Computed values

Calculations on a chlorine-for-bromine substitution (Cl$_\text{Br}$) in Cs$_2$LiIrBr$_6$ in P$\bar{3}$m1, trigonal (1 in 18) with DFT-HSE06 yield a calculated largest gap near E$_F$ of 3.215 eV and a calculated gap between the highest occupied and lowest unoccupied levels of 3.215 eV.
Calculations on BaH$_4$O$_2$Br$_2$ (0 0 1) in C2/c, monoclinic (11.4 Å film) with DFT-HSE06 yield a slab thickness d between the centres of the outermost atoms of 11.36 Å and a smallest interatomic separation of 0.963 Å.
Calculations on SrGeV2O8 in C2/m with DFT-PBEsol (remark: doubtful) yield an electron effective mass m* of 2.77 m₀.
With DFT (LDA), we obtain for a neutral tellurium antisite on the selenium site (Te$_\text{Se}$) (site 2 of 2) in a sheet of ordered MoS$_{1.25}$Se$_{0.5}$Te$_{0.25}$ (36-atom cell) (remark: doubtful) an ionization potential (IP) of 5.51 eV.
Calculations on Li substituting for Sn in Ruddlesden-Popper Ba2SnO4 in I4/mmm (1 in 5) with r2SCAN+D3(BJ)-ATM yield an energy of substitution of 5.89 eV.
Calculations on a (010)-oriented film of LaCo$_2$Zn$_5$ (about 7 Å thick (on the ordered crystal's own axes), with Ga for the outermost Zn) with DFT-HSE06 (remark: doubtful) yield an electronic density of states near the Fermi level (within about 0.2 eV) of 0.422 states/eV per atom.
With r2SCAN+D3(BJ), we obtain for a freestanding sheet of Nb$_3$VTe$_8$ in R$\bar{3}$m, rhombohedral (3 layers) (remark: not the ground state) a magnetization M of 0.23 μ_B/atom.
With DFT-HSE06, we obtain for a neutral Cr vacancy in MgCrGaS4 in Imma (28-atom cell) (remark: doubtful: the moment doesn't fit the electron count, so bands are partly filled on this k-mesh) a calculated largest gap near E$_F$ of 0.464 eV, a calculated gap between the highest occupied and lowest unoccupied levels of 0.000 eV, a total spin magnetic moment of the cell of 11 Bohr magnetons and a largest single-site spin moment (m$_{max}$) of 2.964 Bohr magnetons.
With r2SCAN+D3(BJ), we obtain for a neutral Rh vacancy (site 2 of 2) in RuRh3Al4 in Pmmm (32-atom cell) an electronic density of states near the Fermi level (within about 0.4 eV) of 0.210 states/eV per atom.
With DFT-PBEsol, we obtain for ordered Rb$_{0.5}$Cs$_{0.5}$Au$_2$As$_{0.25}$P$_{0.75}$ in C222, orthorhombic a calculated E$_g$ of 0.87 eV.
With DFT-PBEsol, we obtain for Zr4Ni4LiAg in P4/m an electronic density of states near the Fermi level (within about 0.4 eV) of 0.753 states/eV per atom and a mixing energy relative to Zr$_2$Ni$_2$Ag and Zr$_2$Ni$_2$Li in the P4/mbm structure of -3.766 meV per atom.
Calculations on a phosphorus-for-sulfur substitution (P$_\text{S}$) (site 3 of 4) in RbSbS$_2$ in P$\bar{1}$, triclinic (1 in 16) with TASK yield a total spin magnetic moment of the cell of 1.005 Bohr magnetons and a largest single-site spin moment (m$_{max}$) of 0.336 Bohr magnetons.
With DFT-r2SCAN, we obtain for Sr$_6$N$_2$OF$_3$ (0 1 0) in C2/m, monoclinic (11.1 Å film) a workfunction of 2.81 eV.
With r2SCAN+D4, we obtain for a freestanding sheet of Ga$_2$Te$_5$ in C2/m, monoclinic (1 layer) an energy of cleavage of 0.26 J/m^2.
Calculations on a freestanding sheet of ordered W$_{0.5}$Mo$_{0.5}$O$_3$ in Pm, monoclinic (2 layers) with DFT (LDA) (remark: doubtful) yield a conduction band minimum below the vacuum level of 7.22 eV.
Calculations on ordered Cs$_{0.75}$Rb$_{0.25}$ScS$_2$ in R3m, rhombohedral with DFT-r2SCAN yield a mean atomic volume of 25.6 Å^3/atom.